{"formula": "Y2NiZnO6", "sg": "R-3, no. 148", "xc": "hybrid DFT (HSE06)", "formation energy [eV per atom]": -2.4}
{"formula": "CaBiO2I", "sg": "Cmcm", "xc": "DFT (PBEsol)", "bulk modulus B0 [GPa]": 45}
{"formula": "Co4W2Si3Ge", "sg": "Amm2, no. 38", "xc": "DFT (r2SCAN)", "average distance from Ge to its 5 nearest neighbors [Å]": 2.274}
{"formula": "Ge2TeS2", "sg": "Cc, no. 9", "xc": "DFT (r2SCAN)", "a-axis lattice constant [Å]": 9.317, "unit-cell parameter b [Å]": 14.85, "lattice parameter c [Å]": 6.810}
{"formula": "YMoN3", "sg": "C2/c, no. 15", "xc": "DFT (r2SCAN)", "formation energy [eV per atom]": -1.1}
{"formula": "BeCu2Br4", "sg": "I-42m, no. 121", "xc": "DFT (PBEsol)", "hole effective mass (harmonic mean over directions) [m₀]": 1.038, "VRH shear modulus G [GPa]": 13.49, "E_Hill [GPa]": 35.13, "C11 [GPa]": 40.11, "C12 [GPa]": 18.86}
{"formula": "Hf2CN", "sg": "R3m, no. 160", "case": "neutral V(C) defect, 28-site supercell", "xc": "DFT (r2SCAN)", "near-Fermi-level density of states (DOS, window half-width ≈ 0.4 eV) [states/eV per atom]": 0.379}
{"formula": "AgAu3In8", "sg": "P422, no. 89", "xc": "HSE03", "V/N [Å^3/atom]": 22}
{"formula": "(100) Hf2CuGe2 surface", "sg": "C2/m, no. 12", "case": "8.9 Å thick layer", "xc": "DFT (r2SCAN)", "near-Fermi-level density of states (DOS, window half-width ≈ 0.2 eV) [states/eV per atom]": 0.537}
{"formula": "(101) MoFe2Pt3 surface", "sg": "P4/mmm, no. 123", "case": "10.5 Å thick layer", "xc": "DFT (r2SCAN)", "surface formation energy [J/m^2]": 2.3}
{"formula": "TaMo3CN3", "sg": "P3m1, no. 156", "case": "neutral C(N) defect (site 2 of 3), 32-site supercell", "xc": "DFT (PBEsol)", "near-Fermi-level density of states (DOS, window half-width ≈ 0.4 eV) [states/eV per atom]": 0.315}
{"formula": "(110) LiCl surface", "sg": "F-43m, no. 216", "case": "11.5 Å thick layer", "xc": "LAK", "valence band maximum below the vacuum level [eV]": 8.0}
{"formula": "(100) RbKBi2O4 surface", "sg": "C2, no. 5", "case": "16.3 Å thick layer", "xc": "hybrid DFT (HSE06)", "mean nearest-neighbour (NN) spacing [Å]": 2.228, "geometric slab thickness excluding atomic radii [Å]": 15.30, "minimum atomic pair distance r_min [Å]": 2.046}
{"formula": "stannite Cu2ZnSiTe4", "sg": "I-42m", "case": "Pb substituting for Si, 1 in 5", "xc": "PET-MAD-S 1.6 (machine-learned potential)", "substitutional energy [eV]": 0.1}
{"formula": "Mg2AgInS4", "sg": "Cm", "case": "(010) surface, 4.1 Å film", "xc": "DFT (r2SCAN)", "valence band maximum below the vacuum level [eV]": 6.2}
{"formula": "W3Cr", "sg": "Fm-3m, no. 225", "xc": "SevenNet-l3i5 (machine-learned potential)", "VRH shear modulus G [GPa]": 62.74, "E_Hill [GPa]": 176.4, "C11 [GPa]": 362.9, "C12 [GPa]": 288.8, "C44 [GPa]": 89.33, "isotropic Poisson ratio (VRH)": 0.406}
{"formula": "Al5S6", "sg": "C2/m, no. 12", "xc": "PET-MAD-S 1.6 (machine-learned potential)", "formation energy [eV per atom]": -0.9}
{"formula": "LaPdCd", "sg": "P-62m", "case": "(10-10) surface, 19.8 Å film", "xc": "hybrid DFT (HSE06)", "calculated energy gap [eV]": 0.0}
{"formula": "(100) CaRuCuSi2 surface", "sg": "I-4m2, no. 119", "case": "9.9 Å thick layer", "xc": "DFT (r2SCAN)", "surface formation energy [J/m^2]": 1.5}
{"formula": "Ta3W5", "sg": "R32, no. 155", "xc": "WC", "remark": "doubtful: it includes the strain energy of another functional's geometry", "mixing enthalpy (reference states: W and Ta, both in space group Pm-3n) [meV/atom]": -39.67}
{"formula": "La5CS4", "case": "film with its surfaces parallel to the (110) planes, approximately 13 Å thick, {210} in cubic notation", "xc": "hybrid DFT (HSE06)", "vacuum work function [eV]": 2.2}
{"formula": "(11-20) Ta4C2SbAs surface", "sg": "P-6m2, no. 187", "case": "6.6 Å thick layer", "xc": "SevenNet-0 (machine-learned potential)", "surface formation energy [J/m^2]": 1.6}
{"formula": "Ba2Pt3PdGa4", "sg": "C222, no. 21", "case": "neutral V(Ga) defect (site 2 of 3), supercell size: 30 atoms, reference: pure elements", "xc": "DFT (PBEsol)", "energy of formation [eV]": 1.7}
{"formula": "(100) Ti2Ga3 surface", "sg": "P4/m, no. 83", "case": "15.5 Å thick layer", "xc": "PET-MAD-S 1.6 (machine-learned potential)", "surface formation energy [J/m^2]": 1.7}
{"formula": "Ru4Ni3", "sg": "C2/m, no. 12", "xc": "r2SCAN+rVV10", "formation energy [eV per atom]": 0.1}
{"formula": "(11-20) Fe5Pt surface", "sg": "R-3m, no. 166", "case": "3.9 Å thick layer", "xc": "DFT (PBEsol)", "remark": "not the ground state; doubtful", "near-EF spin polarization [%]": -52.34}
{"formula": "(11-20) CsClF6 surface", "sg": "R-3, no. 148", "case": "15.8 Å thick layer", "xc": "HSEsol", "valence band maximum below the vacuum level [eV]": 8.7}
{"formula": "orthorhombic MgSiN2", "sg": "Pna21, no. 33", "case": "F(N) defect (site 2 of 2), 1 of 16 replaced", "xc": "SevenNet-l3i5 (machine-learned potential)", "substitutional energy [eV]": 1.9}
{"formula": "(100) Nb3N surface", "sg": "Pnma, no. 62", "case": "13.7 Å thick layer", "xc": "DFT (r2SCAN)", "surface formation energy [J/m^2]": 2.4}
{"formula": "(010) anti-PbCl2-type Cs2S surface", "case": "13.2 Å thick layer", "xc": "hybrid DFT (HSE06)", "calculated energy gap [eV]": 2.3}
{"formula": "(11-20) Ba2AuN surface", "sg": "R-3m, no. 166", "case": "14.0 Å thick layer", "xc": "WC", "valence band maximum below the vacuum level [eV]": 2.2}
{"formula": "CaPd2NiGa4", "sg": "R-3m, no. 166", "case": "Cu(Pd) defect, 1 of 8 replaced", "xc": "DFT (PBEsol)", "remark": "doubtful", "substitutional energy [eV]": 1.0}